Within LDA (VWN), In(Ca) in SrCa2O3 (strontium calcium oxide) in P-3m1 (1 of 8 replaced) is found to have a computed width of the largest electronic gap close to E_F of 2.163 eV and a computed occupied-unoccupied gap of 0.000 eV.

Cl(Se) in ordered PbS0.75Se0.25 in Pmmm (1 of 4 replaced) was studied in optB88-vdW, where its computed width of the largest electronic gap close to E_F equals 0.358 eV and its computed occupied-unoccupied gap equals 0.000 eV.

AgCuF6 in R-3 was studied in HSE, where its computed width of the largest electronic gap close to E_F equals 2.459 eV, its computed occupied-unoccupied gap equals 2.459 eV and its maximum local spin moment equals 1.254 μ_B.

Within HSE, Ca2Au4SO7 in P1 (pair arrangement: intermediate) is found to have a computed width of the largest electronic gap close to E_F of 2.819 eV, a computed occupied-unoccupied gap of 2.819 eV and an E_int of the pair (< 0 for attraction) of -0.173 eV.

Within CAM-B3LYP, neutral V(I) in LiH2SeI in Pmma (40-atom supercell) (remark: doubtful) is found to have a computed width of the largest electronic gap close to E_F of 4.138 eV.

Within RS-DDH, InGaAl4P6 in P3m1 is found to have a computed width of the largest electronic gap close to E_F of 1.851 eV and a computed occupied-unoccupied gap of 1.851 eV.

Cl(F) (3-fold site) in Rb3LuF6 (rubidium lutetium fluoride) in C2/m (1 of 18 replaced) was studied in HISS, where its computed width of the largest electronic gap close to E_F equals 7.755 eV and its computed occupied-unoccupied gap equals 7.755 eV.

Within GGA-PBEsol, S(Se) in KAgCdSe2 (potassium silver cadmium selenide) in P-1 (1 of 12 replaced) is found to have a computed width of the largest electronic gap close to E_F of 1.486 eV and a computed occupied-unoccupied gap of 1.486 eV.

Within HSE, Cs3YF6 (cesium yttrium fluoride) in P-1 is found to have a computed width of the largest electronic gap close to E_F of 8.056 eV and a computed occupied-unoccupied gap of 8.056 eV.

Within r²SCAN, Pb(In) in AgIn2SbTe2 in Cm (1 of 12 replaced) is found to have a computed width of the largest electronic gap close to E_F of 0.234 eV and a computed occupied-unoccupied gap of 0.000 eV.

Within DD-PBE0, Pt(V) in zircon GdVO4 (1 of 6 replaced) (remark: doubtful) is found to have a computed width of the largest electronic gap close to E_F of 2.512 eV.

Within HSE, Sc2Te3 (scandium telluride) in P-1 is found to have a computed width of the largest electronic gap close to E_F of 0.859 eV and a computed occupied-unoccupied gap of 0.859 eV.

Ba3Ti2MnO9 (barium titanium manganese oxide) in P-3m1 was studied in HSE, where its computed width of the largest electronic gap close to E_F equals 2.711 eV, its computed occupied-unoccupied gap equals 2.711 eV and its maximum local spin moment equals 2.959 μ_B.

Within r2SCAN+D4, ordered In0.75Al0.25As0.25Sb0.75 in Pmm2 is found to have a computed width of the largest electronic gap close to E_F of 0.217 eV and a computed occupied-unoccupied gap of 0.217 eV.

As(N) (next to 1 Ge and 3 Si) in ordered Sn0.5GeSi1.5N4 in R-3m (1 of 16 replaced) was studied in evGW0@r2SCAN, where its computed width of the largest electronic gap close to E_F equals 1.467 eV and its computed occupied-unoccupied gap equals 1.467 eV.

Measurements on undoped MgSiO3 (enstatite, Pbca) find a band gap of 8.8 eV (300 K, normal-incidence specular reflectance). Within r²SCAN, Se(Si) in MgSiO3 post-perovskite (16.7% Se doping) is found to have a computed width of the largest electronic gap close to E_F of 3.081 eV and a computed occupied-unoccupied gap of 3.081 eV.